Simulation summary

InPdScZn (#216) by r2SCAN meta-GGA → formation energy -0.62 eV/atom
I8Mn3V (#166) by HSE06 hybrid DFT → largest magnitude of the magnetisation integrated over one Mn-centred atomic sphere 4.63 μB, largest magnitude of the magnetisation integrated over one V-centred atomic sphere 2.71 μB